Computed values

| compound | symmetry | case | method | E_surf [J/m²] |
|---|---|---|---|---|
| (11-21)-oriented ReSc6Sb2 surface | P-62m, no. 189 | - | r2SCAN+rVV10 | 1.52 |
| (132)-oriented ZnMg2S3 surface | Fdd2, no. 43 | - | r²SCAN | 0.63 |
| (111)-oriented In2SbTe surface | P4/mmm, no. 123 | - | r2SCAN+rVV10 | 0.52 |
| (001)-oriented FeSc2 surface | I4/mmm, no. 139 | spin-restricted | r²SCAN | 0.88 |